Simulation summary

[HSE06 on r²SCAN geometries] In-Ga-Zn oxide (amorphous, 3:1:1 metal atomic ratio), In atom (bonded to 5 O at 2.07 to 2.57 Å), defect-free, quenched sample 7 (remark: such values missed their lab check, which had only other elements; a learned potential made the glass): QCC C_Q for In-115 = 230 MHz
[LAK on r²SCAN geometries] amorphous In-Zn oxide (In:Zn = 1:1), In atom (bonded to 4 O; to 5 O without the defect; 3.81 Å from the defect) at an O vacancy (charge +2; the missing O was bonded to 3 In and 1 Zn; nearest metals In at 2.0 Å, Zn at 2.2 Å, In at 2.4 Å, In at 2.5 Å and In at 3.5 Å) (remark: such values missed their lab check, which had only other elements; a learned potential made the glass): QCC C_Q for In-115 = -323 MHz
[r2SCAN meta-GGA] In-Ga-Zn oxide (amorphous, 2:1:1 metal atomic ratio), In atom (bonded to 5 O; 3.77 Å from the defect) at an O vacancy holding one H (charge +1; as H on metal; the missing O was bonded to 1 In, 2 Ga and 1 Zn; nearest metals Ga at 1.8 Å, Zn at 1.8 Å, In at 2.2 Å, Ga at 2.9 Å and In at 3.7 Å) (remark: such values missed their lab check, which had only other elements; a learned potential made the glass): QCC C_Q for In-115 = 225 MHz, asymmetry parameter η of the electric field gradient tensor = 0.19
[r2SCAN meta-GGA] In-Ga-Zn oxide (amorphous, 4:1:1 metal atomic ratio), In atom (bonded to 6 O; 3.63 Å from the defect) at an O vacancy holding two H (charge 0; as two H on metals; the missing O was bonded to 4 In; nearest metals In at 2.1 Å, In at 2.2 Å, In at 2.3 Å, In at 2.4 Å and Ga at 3.2 Å) (remark: such values missed their lab check, which had only other elements; a learned potential made the glass; the sign means little, as η is near 1): QCC C_Q for In-115 = 150 MHz, asymmetry parameter η of the electric field gradient tensor = 0.95
[r2SCAN meta-GGA] In-Ga-Zn oxide (amorphous, 5:1:6 metal atomic ratio), In atom (bonded to 6 O at 2.11 to 2.34 Å), defect-free, quenched sample 5 (remark: such values missed their lab check, which had only other elements; a learned potential made the glass): QCC C_Q for In-115 = 188 MHz, asymmetry parameter η of the electric field gradient tensor = 0.45
[LAK on r²SCAN geometries] glassy InGaZnO4, In atom (bonded to 6 O and 1 H; to 6 O without the defect; 2.08 Å from the defect) at an O vacancy with one H 4.2 Å away (charge -1; as H on metal; the missing O was bonded to 2 In, 1 Ga and 1 Zn; the metals nearest to the vacant site are In at 1.6 Å, In at 2.0 Å, Zn at 2.2 Å, Ga at 3.3 Å and Ga at 3.4 Å) (remark: such values missed their lab check, which had only other elements; a learned potential made the glass; metals trap two of the electrons, and in HSE06 such forms are almost never as stable as charge +1): QCC C_Q for In-115 = -144 MHz
[HSE06 on r²SCAN geometries] amorphous In-Ga-Zn oxide (In:Ga:Zn = 1:3:6), In atom (neighbours O at 2.11, 2.16, 2.17, 2.17 and 2.30 Å; H at 1.82 Å; nearest metal Zn at 3.16 Å; 1.82 Å from the defect) at interstitial H (charge -1; as H on metal; nearest metals In at 1.8 Å, Zn at 1.9 Å, Zn at 2.5 Å, Zn at 3.0 Å and Zn at 3.0 Å) (remark: such values missed their lab check, which had only other elements; a learned potential made the glass; usually not the lowest form at this charge): QCC C_Q for In-115 = -228 MHz, asymmetry parameter η of the electric field gradient tensor = 0.54
[LAK on r²SCAN geometries] In-Zn-O in the amorphous phase (In:Zn at. ratio 1:3), In atom (bonded to 5 O; to 6 O without the defect; 3.79 Å from the defect) at interstitial H (charge +1; as a hydroxyl; nearest metals Zn at 2.3 Å, Zn at 2.5 Å, In at 2.6 Å, In at 2.9 Å and Zn at 2.9 Å) (remark: such values missed their lab check, which had only other elements; a learned potential made the glass; includes a lasting rearrangement of the glass): QCC C_Q for In-115 = 273 MHz
[r2SCAN meta-GGA] amorphous In-Ga-Zn oxide (In:Ga:Zn = 1:1:2), In atom (bonded to 6 O at 2.10 to 2.54 Å), defect-free, quenched sample 7 (remark: such values missed their lab check, which had only other elements; a learned potential made the glass): QCC C_Q for In-115 = -246 MHz, asymmetry parameter η of the electric field gradient tensor = 0.26
[LAK on r²SCAN geometries] In-Ga-Zn oxide (amorphous, 1:4:1 metal atomic ratio), In atom (bonded to 5 O; 3.41 Å from the defect) at interstitial H (charge -1; as a hydroxyl; nearest metals Ga at 2.4 Å, In at 2.7 Å, Ga at 3.0 Å, Ga at 3.3 Å and Ga at 3.4 Å) (remark: such values missed their lab check, which had only other elements; a learned potential made the glass; metals trap two of the electrons, and in HSE06 such forms are almost never as stable as charge +1; includes a lasting rearrangement of the glass): QCC C_Q for In-115 = 161 MHz
[r2SCAN meta-GGA] In-Ga-O in the amorphous phase (In:Ga at. ratio 3:1), In atom (bonded to 4 O at 2.04 to 2.14 Å), defect-free, quenched sample 6 (remark: such values missed their lab check, which had only other elements; a learned potential made the glass): QCC C_Q for In-115 = 345 MHz, asymmetry parameter η of the electric field gradient tensor = 0.34
[HSE06 on r²SCAN geometries] amorphous In-Ga-Zn oxide (In:Ga:Zn = 5:1:3), In atom (bonded to 6 O at 2.09 to 2.42 Å), defect-free, quenched sample 5 (remark: such values missed their lab check, which had only other elements; a learned potential made the glass): QCC C_Q for In-115 = -242 MHz
[r2SCAN meta-GGA] In-Zn-O in the amorphous phase (In:Zn at. ratio 5:1), In atom (bonded to 6 O at 2.03 to 2.55 Å), defect-free, quenched sample 3 (remark: such values missed their lab check, which had only other elements; a learned potential made the glass): QCC C_Q for In-115 = -239 MHz, asymmetry parameter η of the electric field gradient tensor = 0.55
[LAK on r²SCAN geometries] amorphous In-Ga-Zn oxide (In:Ga:Zn = 2:1:2), In atom (bonded to 6 O; 3.58 Å from the defect) at interstitial H (charge -1; as a hydroxyl; nearest metals In at 2.6 Å, In at 2.6 Å, Zn at 2.8 Å, In at 2.9 Å and Zn at 3.1 Å) (remark: such values missed their lab check, which had only other elements; a learned potential made the glass; it may ionize in a larger cell; metals trap two of the electrons, and in HSE06 such forms are almost never as stable as charge +1): QCC C_Q for In-115 = 129 MHz
[r2SCAN meta-GGA] In-Ga-Zn oxide (amorphous, 2:3:1 metal atomic ratio), In atom (bonded to 5 O; 2.59 Å from the defect) at interstitial H (charge -1; as a hydroxyl; nearest metals In at 2.6 Å, Ga at 2.6 Å, In at 2.7 Å, Ga at 2.8 Å and In at 2.8 Å) (remark: such values missed their lab check, which had only other elements; a learned potential made the glass; metals trap two of the electrons, and in HSE06 such forms are almost never as stable as charge +1; includes a lasting rearrangement of the glass): QCC C_Q for In-115 = 381 MHz, asymmetry parameter η of the electric field gradient tensor = 0.19
[r2SCAN meta-GGA] In-Ga-O in the amorphous phase (In:Ga at. ratio 1:5), In atom (bonded to 6 O; 3.42 Å from the defect) (the lower in coupling of 2 such) at interstitial H (charge -1; as H on metal; nearest metals Ga at 1.6 Å, Ga at 2.9 Å, In at 3.4 Å, In at 3.4 Å and Ga at 3.5 Å) (remark: such values missed their lab check, which had only other elements; a learned potential made the glass; usually not the lowest form at this charge): QCC C_Q for In-115 = -226 MHz, asymmetry parameter η of the electric field gradient tensor = 0.55
[r2SCAN meta-GGA] amorphous In-Ga-Zn oxide (In:Ga:Zn = 10:1:1), In atom (bonded to 5 O; 2.71 Å from the defect) at interstitial H (charge -1; as a hydroxyl; nearest metals In at 2.4 Å, In at 2.5 Å, In at 2.7 Å, In at 2.9 Å and Ga at 3.2 Å) (remark: such values missed their lab check, which had only other elements; a learned potential made the glass; it may ionize in a larger cell; metals trap two of the electrons, and in HSE06 such forms are almost never as stable as charge +1; includes a lasting rearrangement of the glass): QCC C_Q for In-115 = 381 MHz, asymmetry parameter η of the electric field gradient tensor = 0.35
[LAK on r²SCAN geometries] In-Ga-O in the amorphous phase (In:Ga at. ratio 2:1), In atom (bonded to 6 O; 3.56 Å from the defect) at an O vacancy holding two H (charge 0; as two H on metals; the missing O was bonded to 2 In and 2 Ga; nearest metals In at 1.9 Å, Ga at 2.1 Å, In at 2.1 Å, Ga at 2.9 Å and Ga at 3.4 Å) (remark: such values missed their lab check, which had only other elements; a learned potential made the glass; includes a lasting rearrangement of the glass): QCC C_Q for In-115 = -209 MHz
[HSE06 on r²SCAN geometries] In-Zn-O in the amorphous phase (In:Zn at. ratio 2:1), In atom (bonded to 6 O; 2.99 Å from the defect) at interstitial H (charge +1; as a hydroxyl; nearest metals In at 2.6 Å, In at 2.7 Å, In at 2.8 Å, In at 2.9 Å and In at 3.0 Å) (remark: such values missed their lab check, which had only other elements; a learned potential made the glass): QCC C_Q for In-115 = 209 MHz
[LAK on r²SCAN geometries] In-Ga-O in the amorphous phase (In:Ga at. ratio 1:2), In atom (bonded to 6 O; to 5 O without the defect; 3.89 Å from the defect) at an O vacancy (charge +2; the missing O was bonded to 3 In and 1 Ga; nearest metals In at 2.3 Å, In at 2.3 Å, Ga at 2.5 Å, In at 2.9 Å and Ga at 3.6 Å) (remark: such values missed their lab check, which had only other elements; a learned potential made the glass; includes a lasting rearrangement of the glass): QCC C_Q for In-115 = 217 MHz
[LAK on r²SCAN geometries] In-Ga-O in the amorphous phase (In:Ga at. ratio 1:1), In atom (bonded to 5 O and 1 H; to 5 O without the defect; 2.14 Å from the defect) at interstitial H (charge -1; as H on metal; nearest metals Ga at 1.8 Å, In at 2.1 Å, In at 2.3 Å, In at 3.0 Å and Ga at 3.3 Å) (remark: such values missed their lab check, which had only other elements; a learned potential made the glass; usually not the lowest form at this charge): QCC C_Q for In-115 = -160 MHz
[LAK on r²SCAN geometries] In-Ga-Zn oxide (amorphous, 3:1:2 metal atomic ratio), In atom (bonded to 6 O; 3.62 Å from the defect) at an O vacancy (charge 0; the missing O was bonded to 3 In and 1 Ga; nearest metals In at 1.5 Å, Ga at 1.8 Å, In at 2.3 Å, In at 2.4 Å and Zn at 3.0 Å) (remark: such values missed their lab check, which had only other elements; a learned potential made the glass; it may ionize in a larger cell): QCC C_Q for In-115 = 225 MHz
[HSE06 on r²SCAN geometries] amorphous In-Ga-Zn oxide (In:Ga:Zn = 1:2:1), In atom (bonded to 5 O at 2.07 to 2.29 Å), defect-free, quenched sample 8 (remark: such values missed their lab check, which had only other elements; a learned potential made the glass): QCC C_Q for In-115 = 392 MHz
[r2SCAN meta-GGA] In-Ga-Zn oxide (amorphous, 3:2:1 metal atomic ratio), In atom (bonded to 6 O at 2.08 to 2.46 Å), defect-free, quenched sample 4 (remark: such values missed their lab check, which had only other elements; a learned potential made the glass): QCC C_Q for In-115 = -293 MHz, asymmetry parameter η of the electric field gradient tensor = 0.50